Computed values

* Ni6TiSi2Ge2 in Amm2, orthorhombic: LAK (remark: doubtful: it includes the strain energy of another functional's geometry) mixing energy relative to Ni6TiGe4 and Ni6TiSi4 in the P-6m2 structure -11.41 meV atom⁻¹